First-principles data

half-Heusler MgCuBi by r²SCAN+D3(BJ) -> bulk elastic modulus 68 GPa